Relaxed structures from a DFT study of a Ga dangling bond (backed by three N) near the interface of SiO2 on the polar faces of GaN

They can include metastable forms and reference structures, such as a clean host or a free molecule. Learned potentials proposed many of the starting structures, and made any amorphous part.

A reaction's end (Ga79H8N76O73Si33, net moment 1 μB), relaxed in r2SCAN:
269
Lattice="11.4786 0 0 -0.4415 11.4701 0 0.483 -0.349 25.1699" pbc="T T T"
N 2.293 8.877 0.439
N 8.452 7.221 0.51
N 4.586 11.134 0.6
N 9.374 4.203 0.7
N 6.241 4.901 0.745
N 3.214 5.757 0.714
N 0.111 6.504 0.713
N 5.402 8.032 0.687
N 1.883 0.487 0.844
N 1.002 3.491 0.847
N 10.701 9.584 0.826
N 7.714 10.372 0.841
N 10.306 1.208 0.905
N 7.19 1.945 0.895
N 4.101 2.742 0.96
Ga 4.065 9.37 1.22
Ga 8.006 5.451 1.268
Ga 1.872 7.086 1.264
Ga 10.245 7.756 1.254
Ga 7.191 8.567 1.325
Ga 1.019 10.116 1.321
Ga 6.751 0.132 1.382
Ga 3.712 0.903 1.35
Ga 8.97 2.451 1.436
Ga 2.755 4.017 1.433
Ga 11.115 4.762 1.36
Ga 4.99 6.222 1.372
Ga 0.556 1.726 1.499
Ga 5.871 3.205 1.522
Ga 9.446 10.909 1.493
N 1.89 7.063 3.248
N 10.243 7.791 3.243
N 4.083 9.334 3.22
N 6.744 0.135 3.342
N 3.671 0.906 3.33
N 11.139 4.74 3.319
N 8.051 5.511 3.257
N 4.978 6.271 3.312
N 7.182 8.551 3.278
N 1.014 10.087 3.281
N 0.576 1.694 3.419
N 8.944 2.453 3.388
N 5.86 3.206 3.436
N 2.759 3.994 3.367
N 9.41 10.861 3.417
Ga 3.207 5.787 3.948
Ga 0.113 6.539 3.904
Ga 8.499 7.276 3.936
Ga 5.406 8.065 3.922
Ga 2.34 8.831 3.931
Ga 10.734 9.555 3.947
Ga 1.905 0.393 3.966
Ga 10.281 1.185 4.024
Ga 7.183 1.914 4.007
Ga 4.075 2.695 4.001
Ga 0.992 3.49 3.996
Ga 9.368 4.255 3.963
Ga 6.307 5.012 3.98
Ga 7.628 10.33 3.97
Ga 4.537 11.095 3.959
N 1.889 0.389 5.919
N 7.168 1.922 5.943
N 0.992 3.47 5.928
N 9.366 4.253 5.914
N 6.297 5.011 5.928
N 3.221 5.772 5.895
N 0.122 6.532 5.878
N 8.501 7.285 5.9
N 5.42 8.058 5.895
N 2.344 8.836 5.894
N 10.742 9.564 5.9
N 7.629 10.331 5.926
N 4.54 11.098 5.923
N 10.282 1.171 5.969
N 4.07 2.701 5.952
Ga 8.934 2.458 6.535
Ga 11.144 4.74 6.53
Ga 1.901 7.047 6.51
Ga 10.266 7.798 6.538
Ga 9.409 10.826 6.545
Ga 6.75 0.135 6.568
Ga 3.646 0.9 6.557
Ga 0.59 1.679 6.567
Ga 5.853 3.222 6.553
Ga 2.745 4.003 6.558
Ga 8.048 5.517 6.59
Ga 4.976 6.28 6.572
Ga 7.183 8.554 6.57
Ga 4.107 9.319 6.572
Ga 1.01 10.089 6.575
N 1.926 7.049 8.442
N 6.761 0.139 8.526
N 3.639 0.901 8.509
N 0.605 1.667 8.524
N 8.918 2.452 8.462
N 5.841 3.226 8.5
N 2.715 4.013 8.501
N 11.141 4.718 8.474
N 4.98 6.275 8.538
N 10.261 7.799 8.495
N 7.197 8.556 8.536
N 4.125 9.317 8.546
N 9.431 10.811 8.495
N 8.029 5.51 8.554
N 1.012 10.093 8.554
Ga 10.265 1.173 9.017
Ga 0.157 6.523 9.008
Ga 7.162 1.948 9.132
Ga 4.047 2.728 9.063
Ga 9.372 4.219 9.12
Ga 2.333 8.801 9.148
Ga 4.543 11.132 9.129
Ga 1.905 0.395 9.235
Ga 0.973 3.458 9.186
Ga 6.257 4.983 9.23
Ga 3.208 5.774 9.189
Ga 8.511 7.283 9.201
Ga 5.457 8.03 9.204
Ga 10.744 9.545 9.21
Ga 7.671 10.341 9.168
N 10.23 1.182 10.894
N 3.986 2.754 10.946
N 0.219 6.518 10.881
N 7.125 1.955 11.083
N 9.359 4.199 11.053
N 3.224 5.759 11.128
N 2.375 8.815 11.102
N 7.739 10.364 11.116
N 4.539 11.152 11.112
N 0.898 3.424 11.207
N 6.208 4.952 11.238
N 8.511 7.262 11.185
N 5.487 8.053 11.222
N 1.927 0.402 11.296
N 10.788 9.488 11.252
Ga 4.134 9.344 11.492
Ga 11.104 4.832 11.603
Ga 6.801 0.158 11.706
Ga 3.747 1.044 11.746
Ga 0.431 1.569 11.71
Ga 8.921 2.417 11.666
Ga 5.717 3.115 11.72
Ga 8.011 5.435 11.743
Ga 10.35 7.6 11.683
Ga 9.535 10.907 11.679
Ga 2.713 3.984 11.798
Ga 1.89 7.011 11.824
Ga 7.273 8.615 11.885
Ga 1.089 10.032 11.941
Ga 4.923 6.272 11.953
O 10.632 6.002 13.074
O 10.973 0.334 13.185
O 4.871 2.017 13.203
H 2.729 3.857 13.318
O 6.662 -0.168 13.448
O 8.949 1.996 13.432
O 8.163 5.184 13.523
O 7.421 8.929 13.678
O 1.432 9.735 13.692
O 4.878 6.419 13.779
Si 9.555 5.542 14.22
Si 9.833 0.929 14.252
Si 7.093 10.347 14.402
O 8.517 11.114 14.742
Si 4.948 2.369 14.813
O 6.025 3.6 14.887
O 3.084 7.988 14.881
O 3.594 10.539 14.922
O 10.125 4.276 15.022
Si 2.371 9.446 14.957
Si 3.963 6.643 15.09
O 2.921 5.384 15.214
H 0.61 6.4 15.239
O 9.47 6.853 15.161
O 3.493 2.813 15.365
O 10.581 1.682 15.47
O 5.437 1.14 15.727
O 0.985 3.49 15.661
O 6.131 10.208 15.714
Si 10.897 3.202 15.945
Si 2.51 3.979 15.905
O 7.298 5.832 16.007
Si 4.748 11.02 15.965
N 0.573 6.877 16.13
Si 6.751 4.29 16.164
Si 8.443 6.952 16.386
O 1.614 9.641 16.359
O 4.761 6.772 16.537
H 1.427 6.646 16.616
O 7.905 3.3 16.7
H 11.294 6.483 16.672
O 8.159 8.529 16.657
O 10.518 9.826 16.852
O 5.608 4.422 17.313
O 10.361 3.335 17.485
O 2.615 4.174 17.482
Si 0.519 9.61 17.519
Si 9.033 9.637 17.481
O 4.234 10.764 17.477
O 8.142 10.978 17.668
O 9.108 6.445 17.782
Si 5.273 5.925 17.852
Si 8.823 3.197 18.044
O 0.582 8.28 18.462
O 0.877 10.878 18.498
O 6.618 6.429 18.661
O 8.563 1.818 18.824
Si 2.752 4.874 18.913
O 4.077 5.816 18.929
Si 4.879 -0.197 19.003
Si 8.015 0.307 18.977
Si 8.159 5.974 19.022
O 9.366 9.18 19.007
O 6.423 0.258 19.113
O 8.373 4.367 19.082
O 1.472 5.826 19.199
O 3.988 1.14 19.261
Si 1.043 7.317 19.676
O 2.896 3.638 19.919
O 4.037 10.041 20.009
Si 1.188 -0.14 20.05
O 1.661 1.386 20.325
Si 3.136 2.087 20.277
O 2.356 7.975 20.345
O 8.143 11.068 20.327
O 8.648 6.634 20.403
Si 9.432 10.098 20.352
O 10.688 11.103 20.482
O 11.274 7.12 20.712
Si 2.898 9.372 20.964
O 1.661 10.409 21.011
Si 9.789 7.363 21.297
O 9.492 8.948 21.473
O 3.99 2.208 21.642
O 5.359 0.048 22.323
O 3.27 9 22.511
Si 4.839 1.486 22.794
O 9.645 6.746 22.813
O 5.752 8.968 23.401
O 4.917 4.481 23.504
O 11.061 4.604 23.541
O 1.136 7.662 23.5
O 6.048 2.247 23.572
O 9.774 2.241 23.615
O 8.361 4.426 23.632
O 2.325 5.053 23.554
O 1.115 1.215 23.732
O 6.97 6.571 23.655
O 7.786 -0.237 23.801
O 4.274 6.924 23.794
O 8.333 8.644 23.826
Si 2.284 8.73 23.79
Ga 5.598 10.706 23.773
O 9.911 10.665 23.821
O 3.692 1.042 23.927
Ga 0.763 5.914 23.921
Si 8.525 7.057 23.938
O 1.607 10.219 23.876
Si 9.789 3.781 24.044
Ga 6.601 4.015 23.965
Ga 10.851 0.906 24.099
Si 3.774 5.396 24.086
Si 5.733 7.57 24.085
Si 8.445 10.179 24.239
Si 2.303 0.297 24.253
H 7.644 1.564 25.038
H 1.493 3.087 24.993
H 11.131 9.358 24.98
H 4.664 2.415 25.115

A reaction's end (Ga79H8N76O73Si33, net moment 1 μB), relaxed in r2SCAN:
269
Lattice="11.4786 0 0 -0.4415 11.4701 0 0.483 -0.349 25.1699" pbc="T T T"
N 2.282 8.864 0.429
N 8.444 7.22 0.503
N 4.577 11.123 0.584
N 9.361 4.199 0.69
N 6.232 4.898 0.733
N 3.204 5.75 0.703
N 0.098 6.495 0.704
N 5.396 8.025 0.672
N 1.869 0.477 0.838
N 0.99 3.487 0.838
N 10.692 9.577 0.815
N 7.705 10.363 0.821
N 10.296 1.203 0.895
N 7.177 1.94 0.88
N 4.088 2.741 0.951
Ga 10.236 7.75 1.247
Ga 4.055 9.36 1.206
Ga 3.702 0.899 1.33
Ga 7.995 5.449 1.259
Ga 1.86 7.076 1.256
Ga 7.18 8.561 1.316
Ga 1.008 10.106 1.314
Ga 6.742 0.125 1.363
Ga 8.955 2.446 1.421
Ga 2.742 4.015 1.429
Ga 11.102 4.756 1.353
Ga 4.978 6.217 1.361
Ga 0.546 1.722 1.488
Ga 5.859 3.201 1.51
Ga 9.435 10.902 1.479
N 8.034 5.514 3.248
N 1.872 7.06 3.237
N 10.228 7.791 3.236
N 4.066 9.331 3.204
N 6.728 0.136 3.322
N 3.659 0.907 3.31
N 11.123 4.742 3.311
N 4.959 6.271 3.3
N 7.165 8.551 3.266
N 0.999 10.085 3.273
N 0.562 1.696 3.406
N 8.926 2.455 3.372
N 5.844 3.208 3.421
N 2.743 3.996 3.361
N 9.394 10.859 3.402
Ga 1.894 0.395 3.946
Ga 9.35 4.257 3.95
Ga 3.19 5.79 3.945
Ga 0.097 6.54 3.9
Ga 8.483 7.279 3.928
Ga 5.388 8.064 3.91
Ga 2.325 8.826 3.921
Ga 10.718 9.555 3.938
Ga 4.52 11.094 3.943
Ga 10.264 1.187 4.001
Ga 7.163 1.915 3.991
Ga 4.061 2.694 3.989
Ga 0.977 3.493 3.988
Ga 6.287 5.013 3.969
Ga 7.608 10.332 3.953
N 1.878 0.397 5.896
N 10.26 1.18 5.942
N 7.143 1.929 5.925
N 4.054 2.707 5.938
N 0.973 3.479 5.92
N 9.345 4.261 5.901
N 6.271 5.019 5.915
N 3.196 5.784 5.894
N 0.099 6.54 5.877
N 8.479 7.296 5.894
N 5.396 8.062 5.878
N 2.324 8.83 5.882
N 10.722 9.57 5.895
N 7.603 10.339 5.905
N 4.518 11.102 5.903
Ga 3.633 0.905 6.548
Ga 0.57 1.68 6.537
Ga 8.909 2.463 6.51
Ga 5.833 3.231 6.547
Ga 2.732 4.009 6.544
Ga 11.122 4.749 6.521
Ga 1.874 7.052 6.524
Ga 10.243 7.805 6.535
Ga 1.003 10.096 6.547
Ga 9.38 10.84 6.514
Ga 6.722 0.144 6.558
Ga 8.02 5.524 6.568
Ga 4.954 6.291 6.572
Ga 7.15 8.566 6.554
Ga 4.085 9.324 6.563
N 8.888 2.462 8.433
N 6.731 0.151 8.51
N 3.629 0.913 8.497
N 0.58 1.667 8.489
N 5.823 3.243 8.496
N 2.705 4.022 8.485
N 11.115 4.729 8.469
N 7.995 5.523 8.53
N 4.952 6.291 8.538
N 1.879 7.053 8.47
N 10.23 7.818 8.514
N 7.148 8.578 8.514
N 4.093 9.325 8.518
N 1.013 10.111 8.517
N 9.396 10.839 8.461
Ga 10.238 1.197 8.989
Ga 0.113 6.518 9.031
Ga 7.138 1.956 9.126
Ga 4.034 2.735 9.06
Ga 0.963 3.454 9.14
Ga 9.332 4.225 9.09
Ga 10.737 9.612 9.126
Ga 7.637 10.358 9.145
Ga 1.896 0.41 9.2
Ga 6.23 5.002 9.235
Ga 3.19 5.78 9.18
Ga 8.437 7.298 9.153
Ga 5.404 8.061 9.239
Ga 2.33 8.824 9.164
Ga 4.518 11.115 9.152
N 10.207 1.215 10.868
N 3.973 2.785 10.95
N 9.305 4.202 11.006
N 0.095 6.514 10.96
N 7.113 1.974 11.077
N 0.903 3.406 11.121
N 3.178 5.783 11.135
N 2.334 8.812 11.093
N 7.712 10.383 11.091
N 4.52 11.154 11.097
N 8.455 7.292 11.165
N 5.455 8.058 11.205
N 10.79 9.591 11.17
N 1.925 0.42 11.267
N 6.197 4.977 11.253
Ga 10.254 7.788 11.379
Ga 11.058 4.727 11.573
Ga 9.494 10.951 11.643
Ga 6.755 0.171 11.679
Ga 3.755 1.049 11.701
Ga 0.424 1.575 11.658
Ga 8.897 2.428 11.67
Ga 5.71 3.139 11.73
Ga 1.847 7.044 11.669
Ga 2.678 3.989 11.782
Ga 8.012 5.45 11.752
Ga 4.912 6.312 11.95
Ga 7.197 8.651 11.875
Ga 4.103 9.357 11.883
Ga 1.115 10.074 11.918
O 10.989 0.302 13.139
O 4.893 2.103 13.217
H 2.606 3.966 13.311
O 10.919 5.154 13.333
O 9.085 2.07 13.447
O 6.747 0.004 13.452
O 8.269 5.201 13.515
H 0.432 6.332 13.54
N 1.261 6.958 13.527
O 7.398 9.025 13.655
O 1.475 9.732 13.7
O 4.832 6.365 13.798
H 1.016 7.896 13.843
Si 9.913 0.941 14.247
H 1.882 6.537 14.215
Si 9.65 5.261 14.315
Si 7.108 10.448 14.387
Si 4.973 2.465 14.818
O 8.553 11.164 14.761
O 6.126 3.621 14.927
O 3.284 8.123 14.982
Si 2.466 9.535 14.965
O 3.555 10.728 14.983
Si 4.067 6.71 15.173
O 9.736 6.673 15.168
O 3.507 2.985 15.291
O 9.857 4.096 15.392
O 2.871 5.567 15.382
O 10.756 1.617 15.456
O 6.133 10.312 15.695
O 5.408 1.254 15.787
O 0.947 3.64 15.767
Si 2.507 4.072 15.949
Si 4.764 11.13 15.997
Si 10.916 3.11 16.084
O 7.512 5.715 16.056
Si 6.866 4.213 16.245
O 1.585 9.533 16.311
Si 8.681 6.83 16.392
O 4.934 6.78 16.564
O 8.331 8.413 16.608
O 7.888 3.126 16.862
O 10.556 9.857 16.879
O 5.689 4.412 17.349
O 2.737 4.106 17.521
Si 0.553 9.587 17.526
Si 9.077 9.57 17.491
O 4.257 10.797 17.496
O 10.419 3.081 17.643
O 8.132 10.873 17.717
O 9.261 6.375 17.841
Si 5.385 5.913 17.89
Si 8.862 3.062 18.167
O 0.582 8.174 18.343
O 0.986 10.806 18.518
O 6.735 6.392 18.689
Si 2.839 4.867 18.924
O 4.158 5.822 18.936
Si 4.889 -0.201 19.035
Si 8.029 0.197 19.048
O 8.59 1.705 18.981
O 9.426 9.099 19.011
O 8.461 4.302 19.143
Si 8.269 5.913 19.051
O 6.44 0.193 19.178
O 1.542 5.799 19.163
O 4.027 1.152 19.288
Si 1.059 7.275 19.611
Si 1.217 -0.143 20.047
O 2.953 3.655 19.963
O 4.022 10.034 20.016
O 1.673 1.393 20.283
Si 3.154 2.093 20.29
O 2.327 8.011 20.282
O 8.708 6.587 20.443
Si 9.488 10.025 20.352
O 8.149 10.918 20.378
O 10.701 11.094 20.408
O 11.323 7.048 20.678
Si 2.88 9.369 20.965
O 1.666 10.436 21.055
Si 9.863 7.31 21.314
O 9.627 8.903 21.486
O 3.967 2.192 21.677
O 5.352 0.034 22.319
O 3.252 8.959 22.499
Si 4.836 1.467 22.807
O 9.693 6.725 22.842
O 5.751 8.953 23.381
O 4.91 4.464 23.498
O 11.07 4.567 23.535
O 2.32 5.05 23.542
O 1.116 7.648 23.494
O 6.046 2.232 23.577
O 9.76 2.226 23.61
O 8.357 4.413 23.615
O 6.982 6.565 23.642
O 1.113 1.202 23.717
O 7.781 -0.247 23.785
O 4.28 6.908 23.782
O 8.343 8.638 23.79
Si 2.269 8.712 23.785
Ga 5.596 10.688 23.764
O 9.909 10.661 23.806
O 3.695 1.015 23.941
Ga 0.751 5.898 23.913
Si 8.536 7.053 23.93
O 1.602 10.203 23.87
Si 9.782 3.767 24.035
Ga 6.598 4.006 23.956
Ga 10.848 0.9 24.092
Si 3.769 5.385 24.076
Si 5.737 7.557 24.07
Si 2.295 0.281 24.248
Si 8.442 10.171 24.22
H 7.629 1.561 25.023
H 1.482 3.087 24.984
H 11.123 9.348 24.968
H 4.65 2.424 25.106

A reaction's end (Ga79H8N76O73Si33, net moment 1 μB), relaxed in r2SCAN:
269
Lattice="11.4786 0 0 -0.4415 11.4701 0 0.483 -0.349 25.1699" pbc="T T T"
N 2.291 8.847 0.428
N 8.447 7.204 0.506
N 4.585 11.108 0.594
N 9.369 4.181 0.688
N 6.239 4.879 0.737
N 3.212 5.73 0.704
N 0.106 6.478 0.705
N 5.4 8.009 0.676
N 1.871 0.453 0.843
N 0.997 3.465 0.84
N 10.697 9.56 0.817
N 7.711 10.353 0.831
N 10.303 1.187 0.897
N 7.185 1.923 0.888
N 4.097 2.721 0.959
Ga 4.061 9.344 1.214
Ga 3.705 0.879 1.34
Ga 8.003 5.431 1.263
Ga 1.869 7.058 1.258
Ga 10.242 7.732 1.25
Ga 7.186 8.549 1.322
Ga 1.014 10.084 1.318
Ga 6.748 0.111 1.38
Ga 8.964 2.43 1.43
Ga 2.75 3.994 1.431
Ga 11.11 4.737 1.355
Ga 4.986 6.2 1.364
Ga 0.552 1.701 1.498
Ga 5.867 3.183 1.52
Ga 9.443 10.887 1.488
N 8.043 5.491 3.248
N 1.883 7.041 3.237
N 10.236 7.771 3.236
N 4.076 9.313 3.208
N 6.737 0.116 3.335
N 3.663 0.886 3.318
N 11.131 4.719 3.311
N 4.971 6.251 3.302
N 7.175 8.533 3.269
N 1.006 10.065 3.274
N 0.568 1.673 3.414
N 8.936 2.433 3.379
N 5.853 3.186 3.43
N 2.751 3.973 3.361
N 9.402 10.841 3.408
Ga 3.201 5.766 3.942
Ga 0.105 6.518 3.899
Ga 8.491 7.257 3.929
Ga 5.398 8.045 3.914
Ga 2.333 8.81 3.922
Ga 10.726 9.536 3.942
Ga 1.899 0.372 3.961
Ga 10.273 1.165 4.019
Ga 7.175 1.895 4.004
Ga 4.068 2.673 3.996
Ga 0.985 3.47 3.991
Ga 9.359 4.236 3.956
Ga 6.299 4.993 3.975
Ga 7.62 10.312 3.966
Ga 4.528 11.075 3.951
N 1.881 0.372 5.912
N 7.156 1.906 5.938
N 4.06 2.683 5.944
N 0.982 3.454 5.921
N 9.353 4.236 5.905
N 6.287 4.994 5.919
N 3.212 5.755 5.886
N 0.111 6.515 5.87
N 8.487 7.269 5.889
N 5.409 8.041 5.879
N 2.334 8.819 5.878
N 10.731 9.549 5.892
N 7.618 10.316 5.918
N 4.529 11.082 5.909
N 10.27 1.155 5.963
Ga 8.921 2.442 6.53
Ga 5.84 3.208 6.55
Ga 2.736 3.986 6.549
Ga 11.13 4.722 6.521
Ga 1.893 7.033 6.501
Ga 10.251 7.783 6.527
Ga 9.397 10.81 6.54
Ga 6.735 0.118 6.567
Ga 3.639 0.88 6.555
Ga 0.579 1.662 6.558
Ga 8.035 5.502 6.582
Ga 4.968 6.267 6.567
Ga 7.167 8.539 6.564
Ga 4.097 9.302 6.562
Ga 1.002 10.069 6.567
N 1.915 7.039 8.428
N 6.743 0.123 8.519
N 3.631 0.883 8.506
N 0.587 1.657 8.515
N 8.902 2.44 8.457
N 5.825 3.217 8.497
N 2.704 3.996 8.491
N 11.122 4.701 8.465
N 8.014 5.498 8.545
N 4.971 6.265 8.525
N 10.24 7.788 8.481
N 7.174 8.547 8.523
N 4.112 9.3 8.514
N 1.003 10.078 8.54
N 9.418 10.798 8.489
Ga 10.248 1.16 9.009
Ga 0.141 6.512 8.977
Ga 7.143 1.931 9.123
Ga 4.034 2.711 9.06
Ga 9.349 4.207 9.117
Ga 4.526 11.088 9.148
Ga 1.891 0.381 9.208
Ga 0.961 3.448 9.172
Ga 6.244 4.976 9.228
Ga 3.202 5.761 9.163
Ga 8.482 7.276 9.186
Ga 5.427 8.031 9.223
Ga 2.344 8.797 9.154
Ga 10.736 9.533 9.193
Ga 7.653 10.327 9.157
N 0.195 6.504 10.843
N 10.214 1.171 10.889
N 3.966 2.749 10.951
N 7.112 1.948 11.07
N 9.329 4.192 11.056
N 3.212 5.753 11.096
N 2.366 8.804 11.079
N 7.72 10.356 11.107
N 4.522 11.124 11.101
N 0.885 3.419 11.203
N 6.197 4.94 11.245
N 8.487 7.26 11.168
N 5.477 8.028 11.194
N 10.778 9.478 11.246
N 1.907 0.395 11.273
Ga 11.078 4.826 11.573
Ga 10.322 7.588 11.63
Ga 6.766 0.146 11.674
Ga 3.739 1.014 11.686
Ga 0.417 1.561 11.686
Ga 8.9 2.401 11.659
Ga 5.707 3.107 11.722
Ga 1.883 7.021 11.693
Ga 9.516 10.892 11.668
Ga 2.701 3.989 11.786
Ga 7.996 5.44 11.758
Ga 4.121 9.322 11.817
Ga 4.911 6.277 11.916
Ga 7.232 8.609 11.868
Ga 1.098 10.022 11.886
O 10.574 6.012 13.023
O 10.95 0.307 13.183
O 4.891 2.091 13.223
H 2.691 3.975 13.321
O 6.688 -0.052 13.445
O 8.967 2.021 13.435
N 1.724 6.913 13.543
O 8.134 5.306 13.562
O 7.357 8.983 13.668
O 1.475 9.8 13.689
H 1.462 5.976 13.822
O 4.801 6.383 13.787
H 0.983 7.504 13.904
H 4.066 8.579 14.082
Si 9.834 0.938 14.248
Si 9.567 5.569 14.223
Si 7.063 10.412 14.385
Si 4.984 2.476 14.81
O 8.498 11.144 14.776
O 6.068 3.7 14.875
O 3.553 8.34 14.92
O 10.122 4.254 14.961
Si 2.388 9.662 14.971
Si 4.009 6.641 15.148
O 3.459 10.864 15.055
O 9.632 6.829 15.25
O 10.627 1.692 15.45
O 3.529 2.948 15.354
O 2.89 5.526 15.51
O 0.99 3.577 15.671
O 6.056 10.282 15.678
O 5.488 1.289 15.786
Si 10.905 3.223 15.919
Si 2.511 4.017 16
O 7.394 5.859 16.049
Si 4.752 11.183 16.016
Si 6.803 4.332 16.171
O 1.595 9.387 16.324
Si 8.549 6.961 16.431
O 4.857 6.832 16.548
O 8.218 8.542 16.639
O 7.92 3.301 16.707
O 10.557 9.851 16.849
O 5.644 4.46 17.307
O 10.375 3.362 17.462
Si 0.529 9.536 17.53
Si 9.061 9.659 17.476
O 4.266 10.847 17.517
O 2.597 4.024 17.59
O 8.161 10.99 17.674
Si 5.307 5.95 17.868
O 9.146 6.494 17.862
Si 8.849 3.214 18.044
O 0.528 8.127 18.334
O 0.99 10.758 18.505
O 6.631 6.442 18.705
O 8.613 1.831 18.828
O 4.066 5.832 18.886
Si 8.063 0.324 18.995
Si 2.772 4.849 18.954
O 9.405 9.192 18.996
Si 4.929 -0.17 19.059
O 8.389 4.378 19.083
Si 8.173 5.987 19.061
O 6.476 0.27 19.16
O 1.486 5.784 19.244
O 4.054 1.169 19.325
Si 1.02 7.282 19.635
Si 1.251 -0.139 20.028
O 2.978 3.675 20.02
O 4.08 10.034 20.013
O 1.671 1.414 20.219
O 2.295 8.059 20.247
Si 3.155 2.102 20.311
Si 9.479 10.096 20.349
O 8.209 11.086 20.336
O 10.753 11.083 20.437
O 8.636 6.633 20.456
O 11.268 7.116 20.689
Si 2.912 9.384 20.953
O 1.744 10.5 21.043
Si 9.801 7.36 21.318
O 9.529 8.952 21.472
O 3.932 2.169 21.716
O 5.36 0.023 22.323
O 3.259 8.937 22.479
Si 4.834 1.448 22.824
O 9.671 6.747 22.832
O 5.74 8.943 23.387
O 4.921 4.46 23.49
O 11.059 4.577 23.525
O 2.325 5.026 23.544
O 1.133 7.627 23.484
O 6.043 2.22 23.584
O 9.78 2.217 23.601
O 8.359 4.398 23.613
O 6.976 6.553 23.646
O 1.124 1.178 23.714
O 7.785 -0.256 23.787
O 4.274 6.897 23.786
O 8.325 8.631 23.811
Si 2.286 8.69 23.779
O 9.911 10.648 23.809
Ga 5.601 10.678 23.777
Ga 0.76 5.882 23.918
Si 8.526 7.046 23.94
O 1.618 10.181 23.861
O 3.708 0.984 23.964
Si 9.787 3.756 24.034
Ga 6.602 3.993 23.964
Ga 10.857 0.887 24.098
Si 3.774 5.368 24.078
Si 5.733 7.546 24.077
Si 8.445 10.164 24.232
Si 2.302 0.257 24.255
H 7.637 1.542 25.032
H 1.49 3.061 24.986
H 11.127 9.333 24.97
H 4.665 2.4 25.115
